Calculated properties

Crystal  Case  Theory  Remark  Result
hydroxylated bixbyite Y₂O₃(111) (3.1 bridging OH per nm²) with adsorbed TaCl₅  non-dissociative adsorption, θ = 0.52 nm⁻²  r2SCAN+rVV10  at best metastable, as a reacted form is lower in r2SCAN+rVV10; a bond of the surface opens  shortest adsorbate–surface Cl–Y distance 2.92 Å; shortest adsorbate–surface Ta–O distance 1.83 Å; maximum change in Ta–Cl bond length upon adsorption 0.159 Å
wurtzite-structure ZnO with 8.33% cation-site occupancy by lanthanum and 4.17% charge-compensating metal-site vacancies  no applied stress, one SQS realization with cell contents Zn₄₂La₄O₄₈  r2SCAN+rVV10  -  effective coordination number of Zn 4.0; mean interatomic distance from Zn to its bonded neighbors 1.970 Å; effective coordination number of La 4.7; mean interatomic distance from La to its bonded neighbors 2.360 Å; effective coordination number of O 3.6; mean interatomic distance from O to its bonded neighbors 1.979 Å
amorphous In-Zn oxide (In:Zn = 1:1)  O atom (neighbours In at 2.05 Å (which has 5 O), In at 2.09 Å (5 O), In at 2.18 Å (6 O); 2.54 Å from the defect) at an O vacancy (charge 0; the missing O was bonded to 4 In; nearest metals In at 1.9 Å, In at 2.1 Å, In at 2.2 Å, In at 2.4 Å and Zn at 3.5 Å), 1 eV broadening, energy scale calibrated to ZnO's measured peak  r2SCAN with half a core hole  not checked against measurements; a learned potential made the glass; it may ionize in a larger cell  X-ray absorption cross-section σ at O K-edge peak 1 of 3 0.92 Mb; absolute height of the 2nd of 3 peaks in the oxygen K-edge absorption spectrum 0.97 Mb; σ_peak (O K-edge XAS, peak 3 of 3) 0.43 Mb
reaction Al(hfac)(CH3)* → Al(hfac)* + CH3* on Ru(0001)  hfac: hexafluoroacetylacetonate  harmonic transition-state theory on RPBE//rev-vdW-DF2  -  log10(k_f/s⁻¹) at 200 °C 0.2; log10(k_f/s⁻¹) at 300 °C 2.2; log10(k_f/s⁻¹) at 400 °C 3.6; log10 k_b (s⁻¹ per site, unit coverages) at 300 °C 7.5
atomic O adsorbed on bare CoSi2(111), ending in a Si-Co-Si trilayer  coverage 0.91 per nm²  rev-vdW-DF2  a bond of the surface opens  shortest adsorbate–surface O–Si distance 1.73 Å
ion-pair process e⁻ + CF₃CF₂CHF₂ → [C₂F₅]⁻ + [CHF₂]⁺ + e⁻ (gas phase)  parent molecule: 1,1,1,2,2,3,3-heptafluoropropane  ωB97M-V//ωB97X-D3(BJ)  not checked against measurements  thermodynamic threshold (T = 0 K) 10.59 eV
clean (110) surface of tungsten  reaction [C4H11O3P]* + Ru(tmm)(CO)3 → [C4H11O3P]Ru(tmm)(CO)2* + CO (Ru(tmm)(CO)3 = tricarbonyl(trimethylenemethane)ruthenium) at a full inhibitor layer of butylphosphonic acid (bound by BuPO3H2 → PC4H10O3* + ½ H2; 5.4 per nm²), 1.48 nm² surface unit cell, gas-phase pressure of 10 Pa  transition-state theory on rev-vdW-DF2//r2SCAN+rVV10  not checked against measurements; from a constrained structure, not a true saddle; the final products' energy is unknown; with estimated vibrations  log10 of the site-normalized net reaction rate in s⁻¹ at 150 °C, with competing channels neglected -77.9; log10 of the site-normalized net reaction rate in s⁻¹ at 250 °C, with competing channels neglected -63.7; log10 of the site-normalized net reaction rate in s⁻¹ at 350 °C, with competing channels neglected -53.9
the aqueous cleavage of the Si-O bond of SiH(OH)2-OSiH3 (a cluster model of hydrogen silsesquioxane) by water  3 further explicit waters, in pure water, associative path  PBE0-D3(BJ)/SMD//B3LYP-D4  this method missed its lab check  activation free energy at 25 °C (largest rise from the reactants or any earlier minimum) 75.4 kJ mol⁻¹; base-10 logarithm of the per-bond Eyring rate (s⁻¹) in neat water at 25 °C -0.4
interstitial H in the near-interface region of the Al₂O₃/Al₀.₂₅Ga₀.₇₅N(0001) system  a-Al₂O₃ on Ga-face Al₀.₂₅Ga₀.₇₅N(0001), interface 1, 1.2 Å into the a-Al₂O₃, 1 O neighbours for q = +1, 1 Al for q = -1  TASK  one site in one model; one charge is only metastable; the H stays a proton, with its electrons on the stack's own atoms; the same calculation in HSE06 missed its lab check  (+1/0) charge transition level above the VBM of Al₀.₂₅Ga₀.₇₅N 3.70 eV
fluorinated bixbyite In2O3(111), with 10.1 F per nm²  -  HSE06//r2SCAN+rVV10  one of several forms of this termination; this level lies at the slab's back; a thin slab's edges, which may be those of its other face  valence-band maximum (VBM) referenced to the vacuum level -8.43 eV
monoclinic HfO2(010) between Mo(110) electrodes  model's 2 Mo atoms bonded to eight Mo and one O in the electrode in a stack  PBEsol on r2SCAN geometries  atoms' shifts narrowly missed their lab check; one small model of the interface  mean initial-state Mo 3d BE shift vs. the mean BE inside the electrode -0.10 eV; lowest molybdenum 3d core-level binding-energy shift (initial state) from the average over the interior of the electrode -0.15 eV; highest molybdenum 3d core-level binding-energy shift (initial state) from the average over the interior of the electrode -0.05 eV
gaseous TeH(SiMe3)⁻  doublet, anion of: hydrido(trimethylsilyl)tellurium  ωB97X-D3(BJ)  the ion is at best metastable  distance from central Te to ligand H 2.317 Å; internuclear separation R(Te–Si) 2.422 Å; bond angle ∠(H–Te–Si) 75 °
SiO2 on Si3N4  Si atom (bonded to 3 O at 1.66 to 1.67 Å; 1.7 Å from the defect's centre; 3.7 Å into the amorphous SiO2 from the interface) at an O vacancy (charge -1; spin moment 1 μB; 2.7 Å into the amorphous SiO2 from the interface) in a stack  PBEsol ΔSCF on HSE06 geometries  atoms' shifts narrowly missed their lab check; one small model of the interface; the mean of any spin-split line; the frozen core made Si's shifts 12% too large in test molecules  E_B(Si 2p, with defect) − E_B(Si 2p, same atom without defect) -3.18 eV
(Ca, Mo)-codoped t-ZrO₂ (P42/nmc) with dopants on 3.12% and 3.12% of cation sites, respectively  no applied stress, one SQS realization with cell contents Zr₃₀CaMoO₆₄  DFT (PBEsol)  not checked against measurements  shortest pseudocubic lattice parameter 5.077 Å; intermediate axis length of the pseudocubic unit cell 5.087 Å; largest pseudocubic lattice parameter 5.178 Å
pristine platinum (111) surface  one impact of a neutral 6.8 eV Xe atom, 45° off normal, 0 K slab, initial line of flight 1.69 and 0.41 Å from two Pt atoms of the top layer, depth z positive into the slab from the outermost host atom  r2SCAN molecular dynamics  one trajectory, not a mean  projectile kinetic energy at 1.3 fs 6.86 eV; projectile kinetic energy at 24 fs 6.91 eV; projectile kinetic energy at 44.4 fs 6.92 eV; projectile kinetic energy at 64.8 fs 6.82 eV; projectile kinetic energy at 85.6 fs 6.13 eV; projectile kinetic energy at 104 fs 4.36 eV
one Ar atom on free-standing monolayer h-BN with a divacancy  -  r2SCAN+rVV10  r2SCAN+rVV10 missed its lab check on the few such cases measured  ΔE_ads in the physisorption well (negative when bound) -0.102 eV